1. Na<sub>2</sub>Li<sub>2</sub>TiS<sub>2</sub>O<sub>2</sub> (C2/m): r²SCAN hole mass (harmonic mean over directions) 0.569 m_e
2. Ba<sub>2</sub>ZrO<sub>2</sub>Se<sub>2</sub> (I4/mmm): mBEEF hole mass (harmonic mean over directions) 0.508 m_e
3. In<sub>4</sub>SiO<sub>8</sub> (C2/m), P = 8 GPa: mBJ (remark: doubtful) hole mass (harmonic mean over directions) 6.293 m_e
4. RbFeF<sub>6</sub> (R-3), cell parameters taken from KFeF<sub>6</sub>: GGA-PBEsol (remark: doubtful) hole mass (harmonic mean over directions) 5.656 m_e
5. Be<sub>2</sub>Cd<sub>3</sub>SSe<sub>4</sub> (I-4m2), (001) plane strained biaxially by +3%, remaining dimensions unchanged: GGA-PBEsol hole mass (harmonic mean over directions) 0.266 m_e, energy relative to the unstrained cell 14.59 meV/atom, mean in-plane stress, positive in tension 3.444 GPa
6. CsSrBi (P4/nmm), P = 2 GPa: HSE (remark: doubtful) hole mass (harmonic mean over directions) 0.897 m_e
7. C7H5Br2NO2 (P-1), -3% uniaxial strain along [001]: rVV10 hole mass (harmonic mean over directions) 3.047 m_e, energy relative to the unstrained cell 0.182 meV/atom, uniaxial stress, positive in tension -0.177 GPa
8. Hf<sub>2</sub>GeSiO<sub>8</sub> (P-4m2), +0.5% (001) biaxial strain: mBJ hole mass (harmonic mean over directions) 3.140 m_e
9. In<sub>3</sub>Al<sub>3</sub>S<sub>2</sub>Te<sub>4</sub> (Cm): r²SCAN+D3(BJ) (remark: doubtful) hole mass (harmonic mean over directions) 0.689 m_e
10. Sc<sub>2</sub>Ti<sub>2</sub>O<sub>7</sub> (Fd-3m): r²SCAN (remark: doubtful) hole mass (harmonic mean over directions) 1.066 m_e
11. LiCd<sub>2</sub>GaS<sub>4</sub> (I-4), +4.5% (001) biaxial strain: r²SCAN hole mass (harmonic mean over directions) 0.531 m_e, energy relative to the unstrained cell 15.31 meV/atom, mean in-plane stress, positive in tension 2.318 GPa
12. LaCuOS (P4/nmm), on the lattice of LaCuOSe: r²SCAN hole mass (harmonic mean over directions) 0.981 m_e
13. Zn<sub>2</sub>CdHgSe<sub>4</sub> (I-42m): mTASK hole mass (harmonic mean over directions) 0.286 m_e
14. C<sub>2</sub>H<sub>6</sub>Hg (P2<sub>1</sub>/c): HSE06+D3(BJ) (remark: doubtful) hole mass (harmonic mean over directions) 2.095 m_e
15. Al3 Ga1 In1 Sb5 (Cm, #8): GGA-PBEsol hole mass (harmonic mean over directions) 0.114 m_e
16. PbZrSn<sub>2</sub>O<sub>7</sub> (P2<sub>1</sub>/m): GGA-PBEsol hole mass (harmonic mean over directions) 1.851 m_e